At the r2SCAN+U with independent particles and HSE06's gap level, hexagonal FeInO3 (P63/mmc) (gap: HSE06, wavelength: 589, thickness: 200) shows an optical absorption coefficient α at 589 nm of 0.00 per μm, a theoretical maximum solar cell efficiency for a film 200 nm thick of 2.4 %, an independent-particle electronic dielectric constant of 4.47 and an Abbe number of 15.8.